Simulation summary

Ni2CuAg (F-43m) by DFT-PBEsol → calculated E_g 0.00 eV
NbMoN2 (P-3m1), (11-20) in-plane biaxial strain of +3% by DFT (LDA) → calculated E_g 0.00 eV
TiSiTaC3 (C222) by DFT-PBE → calculated E_g 0.00 eV
Li2TaNbO6 (R3), R3 chemical order, 100% hetero-pairs by DFT-PBE → calculated E_g 3.52 eV
VTaNbC3 (P3m1) by TPSS → calculated E_g 0.00 eV
HfV3N4 (Cmmm) by DFT (LDA) → calculated E_g 0.00 eV
GeSiO4 (P21/c), uniaxially strained by +1% along [010], zero transverse strain by HSE06@PBE → calculated E_g 4.84 eV
In2SeS (P3m1), under 4.5 GPa pressure by PBE0 → calculated E_g 2.14 eV
ZrRu3C (Pm-3m), under 4 GPa pressure by PBE+rVV10L → calculated E_g 0.00 eV
MgCdSe2 (R-3m) by DFT-PBEsol → calculated E_g 0.55 eV
BiTaO4 (bismuth orthotantalate) (I41/amd), -1% uniaxial strain parallel to [001] by DFT (LDA) → calculated E_g 2.77 eV; vs experimental value: unstrained BiTaO4 (phase not stated): band gap = 2.6 eV
Pb2SnTi3O9 (P4/mmm), under 4 GPa pressure by DFT (r2SCAN) → calculated E_g 1.58 eV